We ran r2SCAN on Ba2ZrSnO6 (P4/mmm) (at 8 GPa, started as Amm2) and found that its H − H(P4/mmm) is 0.000 meV/atom.
When NaLaSn2O6 (Fm-3m) (at 12 GPa) is calculated with PBEsol+SOC (remark: doubtful: it includes the strain energy of another functional's geometry), the H − H(P4/mmm) is 71.85 meV/atom.
We ran PBE on Pb2ZrTiO6 (I4mm) (at 5 GPa) and found that its H − H(P4/mmm) is -27.48 meV/atom.
When ordered Sc0.5Al0.5N (I41/amd) (at 9 GPa) is calculated with PW91 (remark: doubtful: it includes the strain energy of another functional's geometry), the H − H(P4/mmm) is -56.81 meV/atom.